formula  symmetry  case  functional  remark  result
rhombohedral AuBa2N  R-3m  (11-20) surface plane, film 6.0 angstroms in thickness  MACE-MPA-0+D3(BJ) (machine-learned potential)  -  surface energy per unit area 0.62 J/m²
rhombohedral Al3CoNi2Ru2  R3m  -  SevenNet-0 (machine-learned potential)  -  average volume per atom 12.5 Å³/atom
trigonal La3STe2  P-3m1  (11-20) surface plane, film 8.6 angstroms in thickness  hybrid DFT (HSE06)  -  theoretical band gap 0.00 eV
hexagonal Ca4H14Mg3  P-62m  neutral point defect Ca_Mg, pure-element reservoirs, 63-atom supercell  hybrid DFT (HSE06)  doubtful: it includes the strain energy of another functional's geometry  formation enthalpy -0.16 eV
hexagonal GeLa2Ni2Si  P-6m2  point defect Co_Ni (next to 3 Ge), 1/8 substitution  DFT (r2SCAN)  -  unit-cell parameter a 4.077 Å; lattice constant c 8.707 Å; average nearest-neighbor distance at the 3-coordinate dopant site 2.325 Å; change in average atomic volume -0.206 %
hexagonal CoGaY  P-62m  (10-10) surface plane, film 6.0 angstroms in thickness  SOGGA  doubtful: it includes the strain energy of another functional's geometry  surface energy per unit area 1.73 J/m²
trigonal NiPdPtTe6  P312  -  BEEF-vdW  -  electronic density of states near the Fermi level (within about 0.4 eV) 0.510 states/eV per atom; E_mix (ref. Pd2NiTe6 and Pt2NiTe6, both P-31m) 1.748 meV atom⁻¹
Ir2CoZn  P4mm  (110) surface, 3.8 Å film  PBEsol+DMFT  -  highest long-lived on-site d-electron moment in the paramagnetic (PM) phase 1.119 μB; maximum equal-time d-shell moment 1.660 μB; effective mass enhancement 2.032
CdAlAsSe  R3m  Hg substituting for Al, 1 in 7  vdW-DF-cx  doubtful: it includes the strain energy of another functional's geometry  substitution energy 2.13 eV
cubic Ir7Zn  Fm-3m  neutral point defect C_i, Ir-rich environment, 32 atoms per supercell  hybrid DFT (HSE06)  doubtful: it includes the strain energy of another functional's geometry  formation enthalpy 1.10 eV
monoclinic FeGa2Y8  C2/m  (100) surface plane, film 8.5 angstroms in thickness  WC  -  electronic density of states near the Fermi level (within about 0.2 eV) 0.882 states/eV per atom
tetragonal Al4GePt3Sr2  P-4m2  point defect Pb_Ge, 1/4 substitution  rev-vdW-DF2  -  electronic density of states near the Fermi level (within about 0.4 eV) 0.488 states/eV per atom
orthorhombic Fe3Ni5  Cmmm  -  DFT (r2SCAN)  -  longitudinal wave speed c_L in a polycrystal 6.205 km/s; transverse sound velocity v_t of the polycrystalline aggregate 3.343 km/s; Debye temperature from elastic wave velocities 499.4 K
Rh5V  -  (010)-oriented slab, thickness t ≈ 11 Å  DFT-PBEsol  -  unit-cell parameter a 3.764 Å; length of lattice vector b 3.781 Å; average nearest-neighbor distance ⟨d_NN⟩ 2.566 Å; distance between the outermost atomic planes 9.154 Å
tetragonal Al2GeTe  I-42d  -  DFT (r2SCAN)  -  ΔH_f -0.27 eV/atom
cubic MgNSc3  Pm-3m  neutral point defect V_N, pure-element reservoirs, 35-atom supercell  hybrid DFT (HSE06)  doubtful: it includes the strain energy of another functional's geometry  formation enthalpy 4.45 eV